Simulation summary

formula  case  method  remark  +1/0 trap level above the valence band edge of 4H-SiC [eV]
Si vacancy with added 3 H near the interface of SiO2 on 4H-SiC(11-20)  distance 2.3 Å from interface 1 into 4H-SiC  TASK  one site in one model; one charge is only metastable; the same calculation in HSE06 missed its lab check  -0.87